Computed values

ZrSiC2 (P63mc) by GLLB-SC -> hole mass (harmonic mean over directions) 0.782 m_e
cubic KTaO3 (Pm-3m) by BLYP (remark: doubtful) -> hole mass (harmonic mean over directions) 1.510 m_e
monoclinic ordered Hf0.5Zr0.5O2 (Pc), under biaxial strain of +1.5% in the (010) plane by DFT (PBE) -> hole mass (harmonic mean over directions) 1.855 m_e, energy relative to the unstrained cell 6.628 meV/atom, mean in-plane stress, positive in tension 6.402 GPa
monoclinic InGa5P6 (Cm) by r2SCAN meta-GGA -> hole mass (harmonic mean over directions) 0.273 m_e
orthorhombic Si2GeO6 (C222), under biaxial strain of +2.4% in the (100) plane by GLLB-SC (remark: doubtful) -> hole mass (harmonic mean over directions) 2.923 m_e
cubic perovskite PbSnO3 (Pm-3m) by BLYP (remark: doubtful) -> hole mass (harmonic mean over directions) 1.587 m_e
rock salt NaBr, at 1.5 gigapascals by r2SCAN meta-GGA -> hole mass (harmonic mean over directions) 0.974 m_e, melting point 1285 K [experiment: NaBr (NaCl type, Fm-3m) at ambient pressure: melting point 747 °C]
trigonal MgZn5O6 (P3m1), under biaxial strain of -1% in the (0001) plane by DFT (PBEsol) -> hole mass (harmonic mean over directions) 0.584 m_e, energy relative to the unstrained cell 1.725 meV/atom, mean in-plane stress, positive in tension -2.183 GPa